Computed values

1. underdense amorphous InGaZnO<sub>4</sub> of density 4.75 g/cm³, Ga atom (bonded to 4 O at 1.83 to 1.86 Å), defect-free, quenched sample 7: r2SCAN with semicore states (remark: such values missed their lab check; a learned potential made the glass) nuclear quadrupole coupling constant C_Q of ⁷¹Ga 9.8 MHz